r2SCAN+rVV10 gives In2GaF5 [C2/c, #15] a mean on site force constant (In) of 48 N/m, a mean on site force constant (Ga) of 354 N/m and a mean on site force constant (F) of 108 N/m.
r²SCAN gives pyrope garnet Mg3Al2Si3O12 a mean on site force constant (Mg) of 101 N/m, a mean on site force constant (Al) of 345 N/m, a mean on site force constant (Si) of 746 N/m and a mean on site force constant (O) of 321 N/m.